Calculated properties

According to GGA-PBEsol, Cs<sub>4</sub>MgP<sub>2</sub> [R-3m, #166] has an E<sub>f</sub> of -0.33 eV per atom.
According to HSE, the (100) surface of Y3IrO [Cmcm] (3.7 Å film) (remark: doubtful: it includes the strain energy of another functional's geometry) has a surface energy γ of 0.81 J/m².
At the GGA-PBEsol level, a Sn dopant on a Ta site (Sn<sub>Ta</sub>) in ordered Ta<sub>0.5</sub>Nb<sub>0.5</sub>NiAl<sub>2</sub> [Cm, #8] (1 in 4) shows a DOS near E<sub>F</sub> (about ±0.4 eV) of 0.628 states/eV per atom.
According to HSE, BrClH<sub>6</sub>K<sub>4</sub>Pd<sub>2</sub> [Imm2, #44] has an E<sub>f</sub> of -0.67 eV per atom.
At the OFR2 level, a Se dopant on a N site (Se<sub>N</sub>) in ordered Hf<sub>0.5</sub>Ti<sub>0.5</sub>N [R-3m, #166] (1 in 14) shows an energy of substitution of 4.70 eV.
According to HSE06+D3(BJ), TaMo2S6 [Cm] (remark: doubtful: it includes the strain energy of another functional's geometry) has an E<sub>f</sub> of -1.13 eV per atom.
At the HSEsol+SOC level, the AuBiSr(11-20) surface [P6<sub>3</sub>mc, #186] (4.8 Å film) shows a computed bandgap energy of 0.81 eV.
According to PET-OMat-S (machine-learned potential), Ba<sub>3</sub>C<sub>3</sub>N<sub>3</sub>Rh [P6<sub>3</sub>/m, #176] has a cell volume per atom of 22.3 Å3/atom.
At the HSE level, BiLi<sub>2</sub>NaO<sub>4</sub> [Fmmm, #69] shows a median ħω of optical transitions of 7.348 eV.
At the GGA-PBEsol level, the (11-20) surface of ZnWN2 [P63/mmc] (4.3 Å film) shows a work function of 4.14 eV.
According to r²SCAN, the CoGe<sub>4</sub>La<sub>2</sub>Pt(010) surface [Amm2, #38] (8.6 Å film) has a work function of 3.70 eV.
According to HSEsol, the CrPd<sub>4</sub>(001) surface [I4/m, #87] (5.8 Å film) (remark: not the ground state) has a work function of 4.84 eV.
According to GGA-PBEsol, the PbPo<sub>2</sub>Sn(10-10) surface [R-3m, #166] (8.0 Å film) has a surface energy γ of 0.37 J/m².
At the MACE-MPA-0 (machine-learned potential) level, a neutral Al vacancy in TiCu3Al2 [P63/mmc] (48-atom cell, from the pure elements) shows an energy of formation of 1.39 eV.
According to PET-OMAD-S (machine-learned potential), Mg2Cd3STe4 [Cm] has a cell volume per atom of 31.5 Å3/atom.
According to r²SCAN, the (10-10) surface of CoPt2Cu [R-3m] (7.8 Å film) has an average nearest-neighbour interatomic distance of 2.552 Å, a film thickness (nucleus to nucleus) of 7.114 Å and a shortest interatomic distance d<sub>min</sub> of 2.455 Å.
At the HSE level, the CuIn<sub>3</sub>Ir<sub>2</sub>Mg<sub>3</sub>(10-10) surface [P-62m, #189] (6.6 Å film) (remark: doubtful) shows a work function of 4.06 eV.
According to GGA-PBEsol, a (110) film of TaAu2Cu (about 8 Å thick, with Li for the outermost Au) has a DOS near E<sub>F</sub> (about ±0.2 eV) of 0.756 states/eV per atom.
According to LDA, the AuCsSe<sub>3</sub>(100) surface [C2/c, #15] (9.1 Å film) has an ionisation energy of 4.69 eV.
According to GGA-PBEsol, Sc<sub>2</sub>SeSn [R-3m, #166] has a unit-cell edge length a of 3.703 Å, a lattice constant c of 21.89 Å, a theoretical density of 5.511 g cm⁻³, an average nearest-neighbour interatomic distance of 2.738 Å and an average bond length from Sn to its 6 closest atoms of 2.972 Å.
At the TM level, Ge<sub>8</sub>Si<sub>3</sub>Sn<sub>3</sub> [Cm, #8] (remark: doubtful: it includes the strain energy of another functional's geometry) shows an E<sub>f</sub> of 0.05 eV per atom.
According to r2SCAN+rVV10, As<sub>2</sub>LaMgNi<sub>2</sub> [P-3m1, #164] has a cell volume per atom of 17.1 Å3/atom.
At the GGA-PBEsol level, the (11-20) surface of InAuSb2 [P3m1] (4.3 Å film) shows a surface energy γ of 0.40 J/m².
At the r²SCAN level, an Ag dopant on an In site (Ag<sub>In</sub>) (site 2 of 3) in ordered CuIn<sub>1.5</sub>Ga<sub>0.5</sub> [P-4m2, #115] (1 in 12) (remark: doubtful) shows an energy of substitution of 0.29 eV.
At the GGA-PBEsol level, AgHfTa [P4/nmm, #129] shows an elastic constant C<sub>33</sub> of 202.6 GPa, an elastic constant C<sub>44</sub> of 83.19 GPa, a Poisson's ratio (Hill) of 0.319, a longitudinal sound speed in the polycrystalline material of 4.082 km s⁻¹, a transverse sound velocity v<sub>t</sub> of the polycrystalline aggregate of 2.104 km s⁻¹ and a θ<sub>D</sub> from the mean sound velocity of 265.9 K.
At the BEEF-vdW level, a neutral As vacancy in Mn2PAs [Pmn21] (32-atom cell) shows a DOS near E<sub>F</sub> (about ±0.4 eV) of 0.613 states/eV per atom, a spin polarization P close to the Fermi level of -35.14 %, a total magnetic moment per cell of 27.34 μ_B and a maximum local spin moment of 2.582 μ_B.
At the rVV10 level, NbSe<sub>4</sub>Te<sub>4</sub>W<sub>3</sub> [P3m1, #156] (remark: doubtful) shows a DOS near E<sub>F</sub> (about ±0.4 eV) of 0.291 states/eV per atom.
At the LDA level, In<sub>6</sub>MgSn<sub>2</sub> [P-3m1, #164] shows a computed bandgap energy of 0.00 eV.
At the r2SCAN+D3(BJ) level, ClSbSe [P2<sub>1</sub>/m, #11] (remark: doubtful: it relaxed to a cell whose proportions differ from the given one's by over 8%) shows a m<sub>h</sub>* (harmonic average over directions) of 1.478 m₀.
According to TM, a vanadium dopant on a Ti site in AlCTi<sub>2</sub> MAX phase (1 in 16) has a DOS near E<sub>F</sub> (about ±0.4 eV) of 0.391 states/eV per atom.
According to HSE12s, BaSrCaLaTe4 [P2/m] has a DOS near E<sub>F</sub> (about ±0.4 eV) of 0.290 states/eV per atom, a Hill-averaged shear modulus G<sub>H</sub> of 23.19 GPa, an E<sub>VRH</sub> of 58.34 GPa, a Poisson's ratio (Hill) of 0.258, a longitudinal sound speed in the polycrystalline material of 3.688 km s⁻¹ and a transverse sound velocity v<sub>t</sub> of the polycrystalline aggregate of 2.107 km s⁻¹.
At the r²SCAN level, CoS<sub>2</sub>O<sub>6</sub>F<sub>2</sub> (cobalt(II) fluorosulfate) [P-3, #147] shows a maximum local spin moment of 2.687 μ_B.